{"formula": "trigonal Co₂In₃", "sg": "P-3m1", "xc": "HISS", "remark": "doubtful", "cell volume per atom [Å^3/atom]": 20}
{"formula": "TlCu3O2", "sg": "P2", "case": "at 5 GPa", "xc": "PET-MAD-S 1.6 (machine-learned potential)", "remark": "doubtful: it relaxed to a cell whose proportions differ from the given one's by over 8%", "cell volume per atom [Å^3/atom]": 15}
{"formula": "Mg2ZnSSe2", "sg": "Imm2", "xc": "HISS+SOC", "cell volume per atom [Å^3/atom]": 24}
{"formula": "rhombohedral InO₂Sn", "sg": "R-3m", "xc": "SevenNet-0 (machine-learned potential)", "cell volume per atom [Å^3/atom]": 17}